Simulation summary

Formula & Symmetry & System & Method & Remark & Result \\
\hline
Er1 Li1 O2 & P2$_{1}$/c, No. 14 & holes & HSE06 & - & S (900 K, doping 1e+18 cm⁻³) 840 μV/K; S (900 K, doping 1e+19 cm⁻³) 642 μV/K; S (900 K, doping 1e+20 cm⁻³) 444 μV/K; S (900 K, doping 1e+21 cm⁻³) 245 μV/K \\
monoclinic wolframite-type CuWO4 & P2/c & O 1s core level, reference: IrO2, in space group 136 & r2SCAN & - & binding energy with respect to the top of the valence band 528.95 eV; core-level shift (CLS) -1.05 eV; initial-state core-level shift -2.08 eV; final-state part of the XPS binding energy shift 1.03 eV \\
Pd1 Ru1 Sb2 Zr2 & I-42d, No. 122 & - & HSE06+SOC & - & Seebeck coefficient S$_{a}$ of the undoped material at 600 K -48 μV/K; Seebeck coefficient S$_{a}$ of the undoped material at 900 K -61 μV/K; intrinsic c-axis thermopower at 600 K 258 μV/K; intrinsic c-axis thermopower at 900 K 147 μV/K \\
Fe12 O13 & P1, No. 1 & - & r2SCAN+U & - & maximum phonon frequency 576 cm⁻¹; highest zone-center longitudinal optical phonon frequency 564 cm⁻¹; average phonon frequency 300 cm⁻¹; Debye temperature θ$_{D}$ from the average phonon frequency 576 K; largest gap in the vibrational density of states (VDOS) 0 cm⁻¹; zero-point vibrational energy (ZPVE) 55.8 meV/atom \\
perovskite lanthanum scandate & - & - & r2SCAN & - & rms displacement of O along the a axis at 298 K 0.085 Å; root-mean-square displacement of oxygen atoms along b at 298 K 0.086 Å; root-mean-square displacement of oxygen along the c axis at 298 K 0.082 Å \\
double perovskite Sr$_{2}$HoRuO$_{6}$ & - & at a temperature of 600 K & r2SCAN & - & κ$_{lat}$ (a axis) 1.8 W/(m K); lattice thermal conductivity along [010] 1.8 W/(m K); κ$_{L}$,c 1.8 W/(m K) \\
Fe1 Mg1 O7 P2 & P-1, No. 2 & - & r2SCAN+U & - & specific isochoric heat capacity c$_{v}$ at T = 298 K 0.699 kJ/(kg K) \\
Ba1 Ga2 Mg2 N4 & Cm, No. 8 & - & r2SCAN & - & specific isochoric heat capacity c$_{v}$ at T = 298 K 0.454 kJ/(kg K) \\
indium phosphite & P6$_{3}$/m, No. 176 & - & r2SCAN & - & average vibrational frequency of the indium atoms 165 cm⁻¹; average vibrational frequency of the hydrogen atoms 1451 cm⁻¹; average vibrational frequency of the phosphorus atoms 592 cm⁻¹; average vibrational frequency of the oxygen atoms 488 cm⁻¹ \\
strontium nickelate & P6$_{3}$mc, No. 186 & - & r2SCAN+U and r2SCAN & - & peak center of the strongest Raman line 666 cm⁻¹; area percentage of the strongest Raman peak 57; scattering efficiency per unit path length and solid angle of the strongest Raman peak 2000 ×10⁻⁹ per cm per sr; Raman efficiency summed over all modes 3500 ×10⁻⁹ per cm per sr; isotropic average of the electronic dielectric tensor 5.57 \\
proustite (silver thioarsenite) & - & - & HSE06+SOC & - & carrier concentration n = p in the undoped material at 900 K 5.5e+14 cm^-3 \\
Mn1 O8 Sn2 Sr2 & C2/m, No. 12 & - & r2SCAN+U and HSE06 & - & high-frequency relative permittivity 3.79; ionic contribution to the dielectric constant 6.44; refr. index 1.95; birefringence 0.227; reflectivity below the band gap 0.103; electronic polarizability 20.9 Å³ per formula unit \\
Ba1 In2 Rh1 & Cmcm, No. 63 & - & r2SCAN & - & vibrational free energy at 50 K 17 meV/atom; vibrational free energy at 100 K 10 meV/atom; vibrational free energy at 200 K -20 meV/atom; vibrational free energy at 298 K -62 meV/atom; vibrational free energy at 600 K -234 meV/atom; vibrational free energy at 1000 K -523 meV/atom \\
Na5 O6 Os1 & C2/m, No. 12 & - & r2SCAN & - & distance to the convex hull 0.0 meV/atom; cohesive energy of the solid 4.17 eV/atom; D$_{calc}$ 4.70 g/cc; formation energy per atom including spin-orbit coupling -1.623 eV/atom \\
Cu3Au-type Mn$_{3}$Rh & - & - & r2SCAN & - & average vibrational frequency of the manganese atoms 190 cm⁻¹; average vibrational frequency of the rhodium atoms 147 cm⁻¹ \\
hexagonal lanthanum hydroxide & - & negative charge carriers (e⁻) & r2SCAN+SOC & - & S (300 K, doping 1e+18 cm⁻³) -433 μV/K; S (300 K, doping 1e+19 cm⁻³) -240 μV/K; S (300 K, doping 1e+20 cm⁻³) -85 μV/K; S (300 K, doping 1e+21 cm⁻³) -20 μV/K \\
Al1 In1 Sr1 Te4 & P4/nbm, No. 125 & holes & r2SCAN+SOC & The undoped crystal's own electrons and holes change the coefficient by 10 μV/K or more up to 10¹⁸ per cm³ at 900 K, and the second set's often at heavier doping and lower temperature too. Those values hang on the gap, and on giving electrons and holes the same relaxation time. r2SCAN usually makes a gap too narrow. HSE06 gives these bands a gap of 1.27 eV & S (300 K, doping 1e+18 cm⁻³) 564 μV/K; S (300 K, doping 1e+19 cm⁻³) 367 μV/K; S (300 K, doping 1e+20 cm⁻³) 181 μV/K; S (300 K, doping 1e+21 cm⁻³) 48 μV/K \\
Al1 Ba1 H1 Si1 & P3m1, No. 156 & - & r2SCAN & signs depend on the cell's orientation & piezoelectric charge constant (d$_{15}$) 3.2 pC/N; piezoelectric charge constant (d$_{22}$) 1.5 pC/N; piezoelectric charge constant (d$_{31}$) -1.1 pC/N; piezoelectric charge constant (d$_{33}$) -3.2 pC/N \\
Ta2VO6 & P42/mnm & at 600 K & r2SCAN+U & - & κ$_{lat}$ 4.4 W/(m K); isotopically pure κ$_{ph}$ 4.4 W/(m K); lattice contribution to the thermal conductivity with 100 nm grains 3.6 W/(m K); lattice thermal diffusivity (D$_{lat}$) 1.3 mm²/s; volumetric specific heat at constant volume 3.30 MJ/(m³ K); C$_{v}$-weighted anharmonic phonon linewidth as % of frequency 4.7 \\
Ag2 S3 Se1 Sn1 Sr1 & P1, No. 1 & - & r2SCAN+rVV10 & without LO-TO splitting & highest phonon wavenumber at q = 0 (without LO–TO splitting) 352 cm⁻¹ \\
BaB2S6 & Cmce & - & r2SCAN & - & √⟨u²⟩ per Cartesian component for Ba at 298 K 0.153 Å; √⟨u²⟩ per Cartesian component for B at 298 K 0.110 Å; √⟨u²⟩ per Cartesian component for S at 298 K 0.117 Å \\
Mo2 O11 Se2 Sr1 & P-1, No. 2 & - & r2SCAN+rVV10 & - & specific isochoric heat capacity c$_{v}$ at T = 298 K 0.483 kJ/(kg K) \\
Sr3As4 & Fdd2 & - & r2SCAN & signs depend on the cell's orientation & d31 coefficient for second-harmonic generation 34.2 pm/V; d33 coefficient for second-harmonic generation 23.9 pm/V; d32 coefficient for second-harmonic generation 19.8 pm/V \\
kiddcreekite (Cu$_{6}$SnWS$_{8}$) & - & - & HSE06+SOC & - & intrinsic Seebeck coefficient at 900 K with DOS scattering -867 μV/K \\